Simulation summary

| crystal | symmetry | case | method | remark | separation between the bismuth atom and each of its 3 nearest nitrogen atoms [Å] | stretching force constant between bismuth and each of its 3 nearest nitrogen atoms [eV/Å²] | interatomic distance r(Bi–N) to the 4th closest N atom [Å] | bond-stretching force constant k between Bi and its 4th closest N atom [eV/Å²] |
|---|---|---|---|---|---|---|---|---|
| wurtzite gallium(III) nitride | #186 | Bi-on-Ga substitution (Bi_Ga), q = +2 | DFT-PBEsol | from a small supercell, whose images affect the defect strongly | 2.11 | 13.3 | 2.12 | 12.1 |